Calculated properties

Crystal & Symmetry & observed & Functional & Elastic shear modulus [GPa] & Modulus of elasticity [GPa] \\
\hline
Li$_2$N$_4$YZr$_2$ & R-3m & - & r2SCAN & 136 & 322 \\
In$_4$LiSe$_5$ & I4/m & - & r2SCAN & 27 & 69 \\
Ca$_4$CrO$_{12}$V$_3$ & P-1 & - & r²SCAN+U & 107 & 270 \\
AlTa3N6 & Ia-3 & - & r2SCAN & 118 & 308 \\
Br$_3$Tc & Pmmn & - & r²SCAN+rVV10 & 9 & 23 \\
InSnTe$_2$ & R-3m & - & r²SCAN+rVV10 & 18 & 48 \\
TlSr2LaHf2Zr2O12 & P1 & - & r2SCAN & 82 & 212 \\
Dy5S7 & C2/m & - & r²SCAN+rVV10 & 44 & 113 \\
O$_9$Rb$_2$Si$_4$ & C2/m & O9Rb2Si4 (amorphous): shear modulus 18.2 GPa & r2SCAN & 23 & 55 \\
PbPoSn$_2$Te$_2$ & I4/mmm & - & r²SCAN+rVV10 & 29 & 71 \\
Nb$_5$Sn$_2$Ta & P4/mmm & - & r2SCAN & 73 & 190 \\
LiNi$_6$O$_7$ & R-3 & - & r2SCAN & 93 & 242 \\
O$_2$Sc$_2$Te & P-3m1 & - & r2SCAN & 66 & 168 \\
BrCaCl$_4$NaSn & P2$_1$/c & - & r²SCAN+rVV10 & 13 & 33 \\
TlAg2Ga3Al4S12 & P21 & - & r2SCAN & 20 & 51 \\
HfTiAlB6 & P-6m2 & - & r²SCAN+rVV10 & 210 & 489 \\
In$_{27}$Rb$_8$Sb$_{19}$ & R3 & - & r²SCAN+rVV10 & 16 & 41 \\
Li$_2$Ni$_9$O$_{16}$Si$_3$ & Cm & - & r2SCAN & 99 & 254 \\
Be$_4$CuLi & F-43m & - & r2SCAN & 120 & 261 \\
MnFeCoSi & F-43m & - & r2SCAN & 133 & 335 \\
Na2MgZnP2 & Pna21 & - & r2SCAN & 32 & 80 \\
Au3Si4P4H & Cmc21 & - & r2SCAN & 33 & 84 \\
NiSi$_2$Tb & Cmcm & - & r2SCAN & 74 & 187 \\
Al$_3$As$_5$MgSi & C222$_1$ & - & r2SCAN & 40 & 101 \\
Al$_3$LiS$_{14}$Y$_6$ & P3 & - & r2SCAN & 39 & 97 \\
In4Al4SnSiTe8 & P-4 & - & r²SCAN+rVV10 & 19 & 47 \\
C$_2$H$_4$B$_7$N$_7$ & Pm & - & r²SCAN+rVV10 & 75 & 184 \\
GeO$_4$Ti & P2/c & - & r2SCAN & 119 & 308 \\
CoFeSi$_4$ & R-3m & - & r2SCAN & 58 & 157 \\
LaO$_{19}$Ta$_7$ & P-6c2 & - & r2SCAN & 36 & 103 \\
O$_3$SeSr & P2$_1$/m & - & r²SCAN+rVV10 & 33 & 85 \\
F$_7$OP & P-1 & - & r²SCAN+rVV10 & 5 & 13 \\